DFT results

| crystal | symmetry | system | functional | result |
|---|---|---|---|---|
| MgGa4Al3 | P4/mmm | - | DFT (PBEsol) | crystal density 4.66 g/cc; total DOS at the Fermi energy 0.37 per eV per atom |
| AlB2-type HfB2 | P6/mmm | (10-12) surface | DFT (r2SCAN) | γ_surf 3.6 J/m2 |
| AgAs2 | Pca2_1 | - | hybrid DFT (HSE06) | theoretical bandgap 1.0 eV |
| SiTe2 (silicon ditelluride) | I-42d | temperature: 300 | DFT (r2SCAN) | c-axis κ_lat at 300 K from first-principles Boltzmann transport (r²SCAN) 3.60 W/m·K |
| FeVO4 (iron vanadate) | P-1 | (1 -1 0)-oriented surface | r2SCAN+U | γ_surf 0.8 J/m2 |
| Cu2Ga2SeS3 | C2 | - | hybrid DFT (HSE06) | Nv*K* for holes (HSE06) 1.2; hole mass mh along the lowest-mass direction with the HSE06 hybrid functional 0.43 mₑ; maximum effective mass of holes over all directions with the HSE06 hybrid functional 1.33 mₑ; minimum vertical separation between the two highest valence bands near the VBM (HSE06) 0.06 eV; assured hole Fermi surface complexity factor (HSE06) 1.2; assured valence-band density of states effective mass at the HSE06 level 0.77 mₑ |
| ZrW2N4 | Cc | temperature: 300 | Boltzmann equation in r2SCAN | κl,avg (300 K, phonon BTE, r2SCAN) 26.00 W/m·K; smallest eigenvalue of the κL tensor at 300 K (r2SCAN-BTE) 15.47 W/m·K; κL anisotropy (max/min) at 300 K from the r²SCAN phonon BTE 2.24; average phonon linewidth-to-frequency ratio at 300 K from the Boltzmann transport equation with r2SCAN 0.33 %; Wigner coherence term as a fraction of the total lattice thermal conductivity at 300 K (r2SCAN, Boltzmann transport) 0.42 % |
| KInSe | Pmn21 | - | at 0 K, r2SCAN+rVV10 | max. clamped EO coefficient rij 9.43 pm/V; maximum n³r (clamped) 182.5 pm/V; maximum clamped electro-optic figure of merit n³r/ε (ε along the field) 13.09 pm/V |
| NaLi3Cu2Sn2 | P3m1 | - | DFT (r2SCAN) | bulk elastic modulus 31 GPa |
| CaDyNi3P3O | P4/nmm | - | DFT (r2SCAN) | volume 14 Å³ per atom |
| Mg4W3Mo3O16 | P3m1 | compare: mixture | RPBE | Eg (RPBE) 1.25 eV |
| NiPd4O5 | P4_2/m | - | r2SCAN+U | maximum magnetic moment on an individual atom 1.58 μ_B; μ_0M_s 0.00 T; energy of the lowest non-ferromagnetic order relative to the ferromagnetic state -5 meV per magnetic atom |
| Be10O7N2 | P3m1 | - | DFT (r2SCAN) | E_form -2.5 eV/atom |
| MgZnCl4 | P2/m | - | hybrid DFT (HSE06) | theoretical direct band gap 6.05 eV |
| BiWSbO6 | Pca2_1 | - | r2SCAN+rVV10 | net spin moment 0.0 μB/atom |
| InTi5N4 | P-3m1 | - | DFT (r2SCAN) | E_form -1.6 eV/atom |